Formula, Space group, Theory, ΔEf [eV/atom]
CoC, P3m1, r2SCAN+rVV10, 0.1
BaFe6As4O20, Pm, r2SCAN+U, -1.6